Computed values

| Compound | Symmetry | Case | Theory | Remark | Result |
|---|---|---|---|---|---|
| Zr2Se | Cmcm | - | PET-MAD-S 1.6 (machine-learned potential) | - | highest zone-centre vibration of the computed cell 228.7 cm⁻¹ |
| LaAu3Cu2 | No. 191 | - | HSE06 hybrid DFT | doubtful: it includes the strain energy of another functional's geometry | formation energy -0.39 eV/atom |
| ZrPdCu4 | No. 216 | - | DFT (PBEsol) | - | volume 13.2 Å³/atom |
| Au2AgSn | Pm | - | DFT (PBEsol) | - | volume 19.1 Å³/atom |
| NaLi2Sb | No. 38 | - | LMBJ | doubtful | hole mass (harmonic mean over directions) 0.564 m_e |
| Ni3Al | I4/mmm | - | OFR2 | - | density of states within about 0.2 eV of the Fermi level 1.308 states/eV per atom; mean Fermi velocity 1.807 10⁵ m/s |
| InBN2 | P-4m2 | - | HSE06 hybrid DFT | - | theoretical band gap 1.99 eV |
| TiAg | No. 164 | 2:2 superlattice | DFT (PBEsol) | - | resistivity times mean free path, ρλ (along c) 15.76 10⁻¹⁶ Ω m² |